According to DFT (r2SCAN), an O atom (bonded to 2 In, 1 Ga and 1 Zn; 2.72 Å from the defect) at an O vacancy holding one H (charge +1; as H on metal; the missing O was bonded to 3 In and 1 Ga; nearest metals Ga at 2.1 Å, In at 2.2 Å, In at 2.3 Å, In at 2.6 Å and Zn at 3.6 Å) in amorphous In-Ga-Zn oxide (In:Ga:Zn = 3:2:1) (remark: not checked against measurements; a learned potential made the glass; without the cell's charged background, about 0.2 eV higher per unit of positive charge; with the core hole its sign may differ) has an initial-state O 1s binding-energy shift (relative to its element's mean in the defect-free film) of 0.36 eV and an initial-state O 1s binding-energy shift (relative to the same atom without the defect) of 0.17 eV.

According to DFT (r2SCAN), an O atom (bonded to 1 In, 1 Ga and 1 Zn; 3.14 Å from the defect) at interstitial H (charge -1; as H on metal; nearest metals In at 1.9 Å, In at 2.0 Å, Zn at 3.3 Å, Zn at 3.3 Å and Ga at 3.3 Å) in amorphous InGaZnO4 (remark: not checked against measurements; a learned potential made the glass; usually not the lowest form at this charge; without the cell's charged background, about 0.2 eV higher per unit of positive charge; with the core hole its sign may differ) has an initial-state O 1s binding-energy shift (relative to its element's mean in the defect-free film) of -0.08 eV and an initial-state O 1s binding-energy shift (relative to the same atom without the defect) of 0.06 eV.

According to DFT (r2SCAN), an O atom (bonded to 4 In; 3.37 Å from the defect) at an O vacancy (charge 0; the missing O was bonded to 3 In and 1 Zn; nearest metals Zn at 1.9 Å, In at 2.0 Å, In at 2.1 Å, In at 2.3 Å and In at 3.7 Å) in amorphous phase of In-Ga-Zn-O with 4:1:1 cation stoichiometry (remark: not checked against measurements; a learned potential made the glass; it may ionize in a larger cell; with the core hole its sign may differ) has an initial-state O 1s binding-energy shift (relative to its element's mean in the defect-free film) of 0.39 eV and an initial-state O 1s binding-energy shift (relative to the same atom without the defect) of -0.05 eV.

According to DFT (r2SCAN), an O atom (bonded to 4 In; 2.68 Å from the defect) at an O vacancy holding one H (charge +1; as H on metal; the missing O was bonded to 1 In and 2 Ga; nearest metals Ga at 1.8 Å, In at 2.0 Å, Ga at 2.7 Å, Ga at 3.0 Å and In at 3.2 Å) in amorphous In-Ga-O with In:Ga = 1:1 (remark: not checked against measurements; a learned potential made the glass; without the cell's charged background, about 0.2 eV higher per unit of positive charge; with the core hole its sign may differ) has an initial-state O 1s binding-energy shift (relative to its element's mean in the defect-free film) of -0.27 eV and an initial-state O 1s binding-energy shift (relative to the same atom without the defect) of -0.05 eV.

At the DFT (r2SCAN) level, an O atom (bonded to 3 In and 1 Ga; 2.80 Å from the defect) at an O vacancy holding one H (charge +1; as H on metal; the missing O was bonded to 2 In, 1 Ga and 1 Zn; nearest metals In at 2.0 Å, In at 2.2 Å, Ga at 2.3 Å, Zn at 2.9 Å and Ga at 3.3 Å) in amorphous phase of In-Ga-Zn-O with 3:1:2 cation stoichiometry (remark: not checked against measurements; a learned potential made the glass; without the cell's charged background, about 0.2 eV higher per unit of positive charge; with the core hole its sign may differ) shows an initial-state O 1s binding-energy shift (relative to its element's mean in the defect-free film) of 0.10 eV and an initial-state O 1s binding-energy shift (relative to the same atom without the defect) of -0.09 eV.

According to DFT (r2SCAN), an O atom (bonded to 2 Ga and 1 Zn; 3.25 Å from the defect) at interstitial H (charge -1; as a hydroxyl; nearest metals In at 2.6 Å, In at 2.6 Å, In at 3.2 Å, Ga at 3.3 Å and Zn at 3.7 Å) in amorphous phase of In-Ga-Zn-O with 3:1:1 cation stoichiometry (remark: not checked against measurements; a learned potential made the glass; metals trap two of the electrons, and in HSE06 such forms are almost never as stable as charge +1; without the cell's charged background, about 0.2 eV higher per unit of positive charge; with the core hole its sign may differ) has an initial-state O 1s binding-energy shift (relative to its element's mean in the defect-free film) of -0.03 eV and an initial-state O 1s binding-energy shift (relative to the same atom without the defect) of -0.32 eV.

At the DFT (r2SCAN) level, an O atom (bonded to 3 In and 1 Zn; to 3 In and 2 Zn without the defect; 2.68 Å from the defect) at an O vacancy holding two H (charge +2; as one H on metal and a hydroxyl; the missing O was bonded to 3 In and 1 Zn; nearest metals Zn at 2.1 Å, In at 2.1 Å, In at 2.2 Å, In at 2.7 Å and Zn at 2.8 Å) in amorphous In-Zn oxide (In:Zn = 1:3) (remark: not checked against measurements; a learned potential made the glass; without the cell's charged background, about 0.2 eV higher per unit of positive charge; with the core hole its sign may differ) shows an initial-state O 1s binding-energy shift (relative to its element's mean in the defect-free film) of -0.01 eV and an initial-state O 1s binding-energy shift (relative to the same atom without the defect) of 0.04 eV.

According to DFT (r2SCAN), an O atom (bonded to 2 In and 1 Zn; 3.57 Å from the defect) at an O vacancy holding one H (charge +1; as H on metal; the missing O was bonded to 2 In and 2 Zn; nearest metals Zn at 1.9 Å, In at 2.1 Å, In at 2.3 Å, Zn at 2.9 Å and Zn at 3.5 Å) in amorphous In-Zn-O with In:Zn = 1:2 (remark: not checked against measurements; a learned potential made the glass; without the cell's charged background, about 0.2 eV higher per unit of positive charge; with the core hole its sign may differ) has an initial-state O 1s binding-energy shift (relative to its element's mean in the defect-free film) of -0.24 eV and an initial-state O 1s binding-energy shift (relative to the same atom without the defect) of 0.10 eV.

At the DFT (r2SCAN) level, an O atom (bonded to 3 In; to 3 In and 1 Zn without the defect; 1.94 Å from the defect) at an O vacancy (charge +2; the missing O was bonded to 3 In and 1 Zn; nearest metals Zn at 2.1 Å, In at 2.5 Å, In at 2.8 Å, In at 2.9 Å and Zn at 3.2 Å) in amorphous phase of In-Ga-Zn-O with 5:1:3 cation stoichiometry (remark: not checked against measurements; a learned potential made the glass; includes a lasting rearrangement of the glass; without the cell's charged background, about 0.2 eV higher per unit of positive charge; with the core hole its sign may differ) shows an initial-state O 1s binding-energy shift (relative to its element's mean in the defect-free film) of 0.20 eV and an initial-state O 1s binding-energy shift (relative to the same atom without the defect) of 0.09 eV.

At the DFT (r2SCAN) level, an O atom (bonded to 2 In and 1 Zn; 2.92 Å from the defect) at interstitial H (charge -1; as a hydroxyl; nearest metals Zn at 2.6 Å, In at 2.7 Å, In at 2.8 Å, In at 3.0 Å and Ga at 3.2 Å) in amorphous phase of In-Ga-Zn-O with 2:2:1 cation stoichiometry (remark: not checked against measurements; a learned potential made the glass; metals trap two of the electrons, and in HSE06 such forms are almost never as stable as charge +1; includes a lasting rearrangement of the glass; without the cell's charged background, about 0.2 eV higher per unit of positive charge; with the core hole its sign may differ) shows an initial-state O 1s binding-energy shift (relative to its element's mean in the defect-free film) of -0.42 eV and an initial-state O 1s binding-energy shift (relative to the same atom without the defect) of -0.17 eV.

At the DFT (r2SCAN) level, an O atom (bonded to 3 Ga; 2.68 Å from the defect) at an O vacancy (charge 0; the missing O was bonded to 2 Ga and 1 Zn; nearest metals Zn at 1.6 Å, Ga at 1.6 Å, Ga at 1.6 Å, Ga at 3.1 Å and Ga at 3.3 Å) in amorphous phase of In-Ga-Zn-O with 1:2:1 cation stoichiometry (remark: not checked against measurements; a learned potential made the glass; with the core hole its sign may differ) shows an initial-state O 1s binding-energy shift (relative to its element's mean in the defect-free film) of -0.19 eV and an initial-state O 1s binding-energy shift (relative to the same atom without the defect) of 0.03 eV.

According to DFT (r2SCAN), an O atom (bonded to 2 Ga and 1 Zn; 3.01 Å from the defect) at an O vacancy (charge 0; the missing O was bonded to 1 Ga and 3 Zn; nearest metals Zn at 1.4 Å, Ga at 1.6 Å, Zn at 2.0 Å, Zn at 2.0 Å and Ga at 3.1 Å) in amorphous phase of In-Ga-Zn-O with 1:3:2 cation stoichiometry (remark: not checked against measurements; a learned potential made the glass; with the core hole its sign may differ) has an initial-state O 1s binding-energy shift (relative to its element's mean in the defect-free film) of -0.28 eV and an initial-state O 1s binding-energy shift (relative to the same atom without the defect) of 0.14 eV.